Computed values

1. diamond cubic silicon, silicon–bismuth defect pair (Si_i–Bi_Si), charge 0, Cs symmetry, atom: the defect's Si, with 4 Si and 1 Bi as neighbours: r2SCAN (remark: further local modes may be missing) on-site IFC along the stiffest principal axis (rest of the lattice fixed) 14.8 eV/Å², on-site force constant along the intermediate principal axis (all other atoms fixed) 9.85 eV/Å², smallest eigenvalue of the on-site force-constant matrix with all other atoms held fixed 8.73 eV/Å²
2. gas-phase dissociative electron attachment e⁻ + GaMe2(NH2) → GaMe2⁻ + NH2: ωB97M-V//ωB97X-D3(BJ) (remark: not checked against measurements) thermochemical onset at 0 K 3.00 eV
3. CH2CHCHC adsorbed on Rh(211): rev-vdW-DF2 nearest surface Rh distance from adsorbate C 1.99 Å, longest C-C bond length in the adsorbate 1.45 Å, C-H bond length of the adsorbed species 1.10 Å
4. α-silicon nitride, iron interstitial: DD-RSH-CAM (remark: a lower state may be missing; less sure for a partly filled d or f shell; this method missed its lab check) (+/2+) level relative to the valence band maximum 3.45 eV, (+/2+) level's depth below the conduction band minimum 3.80 eV, (-/+) level relative to the valence band maximum 5.79 eV, (-/+) level's depth below the conduction band minimum 1.46 eV, (3-/-) level relative to the valence band maximum 6.35 eV, (3-/-) level's depth below the conduction band minimum 0.90 eV
5. amorphous SiO2 with 4.1 OH per nm², band of the Si-O stretch of OH bonded to Si (mixed with the motion of the slab's own bonds; one mode per cell) at the reacting site after the step O-H* + (O)2HfCl2* → (O)3HfCl* + HCl (earlier: HfCl4 binds at O-H and loses Cl as HCl, then the grafted group loses Cl as HCl to another O-H), 1.5 nm² cell: PBEsol (remark: one small patch, and a learned potential made the glass; the product may have lower forms) average length of the bonds undergoing the stretching vibration 1.630 Å
6. monolayer GeSe (SnS type), at -2% strain along the armchair axis with the other axis held, in a form with no polar shift, on the polar form's lattice: r2SCAN (remark: not checked against measurements; the gap closes away from the polar form, so it's sensitive to the k-mesh) energy relative to the polar phase 619.91 meV per 4-atom cell
7. beryllium–niobium neutral-atom pair in isolation, lowest-energy electronic state found: scalar-relativistic r²SCAN ΔE from the lowest to the next-lowest electronic configuration found at R = 0.1 Å 0.88 eV, ΔE from the lowest to the next-lowest electronic configuration found at R = 0.125 Å 0.98 eV, ΔE from the lowest to the next-lowest electronic configuration found at R = 0.15 Å 0.94 eV, ΔE from the lowest to the next-lowest electronic configuration found at R = 0.2 Å 0.88 eV, ΔE from the lowest to the next-lowest electronic configuration found at R = 0.35 Å 0.87 eV, ΔE from the lowest to the next-lowest electronic configuration found at R = 0.4 Å 0.19 eV
8. O_i in amorphous InGaZnO4 with a low mass density of 5.24 g/cm³, E_F − E_CBM = 0, Δμ = 0 with respect to ½O2: HISS (remark: a learned potential made the glass; not checked against measurements, and a related check on crystals missed) standard deviation of the formation energy over sites, charge state 0 0.24 eV, standard deviation of the formation energy over sites, charge state -2 0.48 eV
9. HfF4 bulk in C2/c, etch reaction HfF4(s) + Hacac(g) → HfF3(acac)(g) + HF(g): ωB97M-V//r²SCAN+rVV10 (remark: only r2SCAN+rVV10 has a lab check's verdict) overall reaction energy per atom removed 2.39 eV
10. trigonal tellurium in P3_121, #152, chromium interstitial, μ_i = μ_i(pure element) for every species: rev-vdW-DF2 with HSE06 band edges (remark: an unsure finite-size correction; a lower state may be missing; not checked against measurements) energy of defect formation with the Fermi level at the gap centre 1.06 eV, ground-state defect charge for E_F − E_V = E_g/2 1 e
11. gas-phase dissociative electron attachment e⁻ + Ru(MeCp)(dmpd) → Ru(MeCp)⁻ + dmpd, dmpd: 2,4-dimethylpentadienyl: r²SCAN-D4//ωB97X-D3(BJ) (remark: not checked against measurements; a ground state's spin is unsure) thermochemical onset at 0 K 4.44 eV
12. Se-substitutional S in freestanding ML 1T-ZrSe2: HSE06 (remark: such sites, shapes and spins missed their lab check) M_tot (spin only, q = +2) 0.0 Bohr magnetons, d(S–Zr) to the nearest neighbour at q = +2 2.55 Å, Bader charge of the S atom in charge state +2 -1.14 e, M_tot (spin only, q = 0) 0.0 Bohr magnetons, d(S–Zr) to the nearest neighbour at q = 0 2.56 Å, Bader charge of the S atom in charge state 0 -1.14 e
13. reaction of adsorbed cyclo[CCCH2CHCCHCH2CH] with adsorbed O to adsorbed cyclo[CCCH2CHCCCH2CH] and OH on Ir(111): r²SCAN+rVV10//rev-vdW-DF2 (remark: not checked against measurements) reaction energy relative to isolated adsorbed species, without coadsorbate interactions 0.07 eV
14. wurtzite GaN doped with 8.33% Nd on the cation sites, 0 GPa, one Ga44Nd4N48 quasirandom supercell, lowest of the unconstrained ferroelectric switching paths found, 48 formula units: r²SCAN+rVV10 (remark: 4f levels left out) saddle-point volume per cation site 24.42 Å3, c/a ratio at the saddle point 1.650, computed band-gap energy (at the transition state) 1.97 eV
15. a-In–Ga–Zn–O with cation ratio In:Ga:Zn = 2:1:2, In atom (bonded to 6 O; 2.46 Å from the defect) at interstitial H (charge +1; as a hydroxyl; nearest metals Ga at 2.3 Å, Zn at 2.5 Å, In at 2.5 Å, Ga at 2.6 Å and Zn at 2.9 Å): LAK on r²SCAN geometries (remark: such values missed their lab check, which had only other elements; a learned potential made the glass) ¹¹⁵In nuclear quadrupole coupling constant (C_Q) -151 MHz
16. metathesis reaction TiBr4 + SiH(CH3)3 → TiHBr3 + SiBr(CH3)3 in the gas phase: transition-state theory with Eckart tunneling on PW6B95-D3(BJ)//ωB97X-D3(BJ) (remark: not checked against measurements) log10 of the high-pressure-limit rate constant (cm³ molecule⁻¹ s⁻¹) at 100 °C -26.9, log10 of the high-pressure-limit rate constant (cm³ molecule⁻¹ s⁻¹) at 200 °C -24.3, log10 of the high-pressure-limit rate constant (cm³ molecule⁻¹ s⁻¹) at 300 °C -22.6, log10 of the high-pressure-limit rate constant (cm³ molecule⁻¹ s⁻¹) at 400 °C -21.4
17. non-crystalline HfO2 with 6.7 surface OH groups per square nanometer, reaction O-H* + Hf(NMe2)4 → O-Hf(NMe2)3* + HNMe2 (Hf(NMe2)4 = tetrakis(dimethylamido)hafnium) at a full inhibitor layer of methanesulfonic acid (bound by MeSO3H + OH* → CH3SO3* + H2O; 4.2 per nm²), lateral cell area: 1.19 nm²: rev-vdW-DF2//r²SCAN+rVV10 (remark: not checked against measurements; a surface atom is drawn up, over an unknown barrier; one patch of a glass that a learned potential made; other bonds change too) final-state energy with products adsorbed, relative to reactants at infinite separation -0.98 eV, overall reaction energy, separated reactants to separated products -0.29 eV
18. sinoite (disilicon dinitride oxide), hydrogen–phosphorus defect pair (H_i–P_Si), charge -1, spin 1/2, about C1 symmetry, nucleus: N with 2 Si at 1.64 to 1.65 Å, 2.76 Å from the atom with the most spin: DD-PBE0 on HSE06 geometries (remark: this charge is never the stable one) isotropic ¹⁴N hfcc 19.0 MHz, ¹⁴N anisotropic hyperfine constant b (A∥ = a + 2b) 2.88 MHz, C_Q(¹⁴N) 1.13 MHz, local spin population from Voronoi analysis 0.064 electrons
19. the reaction CH3C(CH3)O* + O* → CH3C(CH2)O* + OH* on Mo(110): rev-vdW-DF2 breaking C-H bond distance at the TS 1.54 Å, forming H-O bond distance at the TS 1.18 Å, magnitude of the imaginary frequency at the transition state in the rigid-slab approximation 1160 cm^-1, net Bader charge of the adsorbate at the transition state -1.83 e, zero-point energy correction to the forward activation energy -0.15 eV
20. theta-Al2O3 in C2/m, vacancy of Al, charge +2, spin 3/2, on the Al site with 4 O at a mean 1.77 Å, about C1 symmetry, nucleus: O with 3 Al at 1.76 to 1.84 Å, 7.68 Å from the atom with the most spin: PBEsol on HSE06 geometries (remark: a lower, rearranged state exists; the state is in doubt; the ground state is unsure) isotropic ¹⁷O hyperfine constant A_iso -2.46 MHz, ¹⁷O anisotropic HFCC A_aniso (A∥ = A_iso + 2A_aniso) -2.65 MHz, ¹⁷O quadrupole coupling constant 3.45 MHz, local spin population from Voronoi analysis 0.047 electrons
21. a-In–Ga–Zn–O with cation ratio In:Ga:Zn = 1:1:2, O atom (bonded to 1 In, 1 Ga and 1 Zn; 2.97 Å from the defect) at interstitial H (charge +1; as a hydroxyl; nearest metals Ga at 2.5 Å, Zn at 2.6 Å, Zn at 2.6 Å, Ga at 2.7 Å and In at 2.7 Å): r2SCAN (remark: not checked against measurements; a learned potential made the glass; without the cell's charged background, about 0.2 eV higher per unit of positive charge; with the core hole its sign may differ) O 1s XPS binding energy shift (initial-state approximation) referenced to the mean of all O sites in the defect-free film -0.10 eV, initial-state ΔBE(O 1s) vs. the same atom without the defect 0.11 eV
22. silicon-rich hydrogenated amorphous silicon nitride (SiN:H) with 13% H (modelled as Si52N56H16), reaction Si-N + H2O → Si-OH + H-N of one molecule with one Si-N bond, at one 1.73 Å bond picked as typical, with the attacked Si bonded to 1 H, 2 N and 1 Si, and the leaving N to 3 Si at angles of 108° and 127° to the bond: PBE0-D3(BJ) on r²SCAN+rVV10 geometries (remark: barely checked against measurements; the glass is a bond-switching model; other bonds change too; probably about 0.2 eV too low, to judge by coupled cluster on molecules; includes the molecule's move from another atom, where it may react more easily; the attacked bond doesn't fully break) barrier to reaction from the molecule's energetically most favourable state beside the bond 1.90 eV
23. a 7-layer stack of MoS2 in AbA BcB CaC AbA BcB CaC AbA stacking, sites lettered from the bottom, anions in capitals: LDA (remark: not checked against measurements; the LDA lacks long-range dispersion) layer-layer binding energy per vdW interface 12.55 meV Å⁻²
24. N on O's site in amorphous In2O3, at an O site originally bonded to In at 2.12 Å, In at 2.12 Å, In at 2.18 Å, In at 2.25 Å, Fermi level at the conduction band minimum, against ½N2 and ½O2: DD-PBE0 (remark: a learned potential made the glass; not checked against measurements, and a related check on crystals missed; one site in one model) ΔE_f (charge +1) 5.64 eV, ΔE_f (charge -1) 3.80 eV